Computed values

crystal	space group	system	functional	remark	result	experimental value
InGa2Se3	-	sheet	PBEsol	doubtful	E$_{vac}$ − E$_{VBM}$ 5.8 eV	-
ordered In$_{0.5}$Ga$_{0.5}$Se	P4/mmm, no. 123	-	rev-vdW-DF2	-	density of electronic states g(E) within roughly 0.4 eV on either side of the Fermi level 0.379 states/eV per atom	-
Te (0001) surface	P3$_1$21, no. 152	film 10.0 angstroms in thickness	PBEsol	-	surface energy per unit area 0.5 J/m^2	-
Ba$_2$Mg	I4/mcm, no. 140	-	PBEsol	-	lowest optical-branch frequency at the BZ center (negative for an imaginary mode) 41.48 1/cm	-
HfN$_3$Zr$_2$	P2/m, no. 10	N$_\text{i}^{0}$ defect, 24-atom cell, chemical potentials of the pure elements	PBE	-	ΔE$_f$ 3.0 eV	-
Ag$_3$As	P6$_3$/mmc, no. 194	-	r2SCAN	-	lattice parameter along the a axis 5.881 Å; cell length c 4.739 Å	-
Ga$_4$MgO$_8$Zn	F$\bar{4}$3m, no. 216	-	mBJ	doubtful	hole conductivity effective mass (directional harmonic mean) 1.481 m₀	-
3R-MoS$_2$	R3m, no. 160	2D slab, 3 monolayers	revPBE	doubtful	electron affinity 4.2 eV	MoS2 (P63/mmc): electron affinity = 4 eV
β-Ga$_2$O$_3$ (100) surface	C2/m, no. 12	film 18.2 angstroms in thickness	SevenNet-0 (machine-learned potential)	-	surface energy per unit area 0.5 J/m^2	-
NiZr	-	slab model of the (001) surface, around 8 angstroms thick, outermost nickel swapped out for aluminum	PBE	-	density of electronic states g(E) within roughly 0.2 eV on either side of the Fermi level 0.975 states/eV per atom	-
SnSi5	Imm2	(010) surface, 11.9 Å film, hydrogen-capped	PBEsol	-	E$_{vac}$ − E$_{VBM}$ 4.3 eV	-
MgO$_2$Sn (010) surface	P2$_1$/m, no. 11	film 7.0 angstroms in thickness	MACE-MPA-0 (machine-learned potential)	-	surface energy per unit area 0.6 J/m^2	-